Computed values

Within DFT-LDA, Cs$_6$YSc$_2$As$_3$Se$_3$ in P$\bar{6}$2m (remark: doubtful: it includes the strain energy of another functional's geometry) is found to have an excess enthalpy over a mechanical mixture of P$\bar{6}$m2 Cs$_2$YAsSe and P$\bar{6}$m2 Cs$_2$ScAsSe of -2.851 meV atom⁻¹.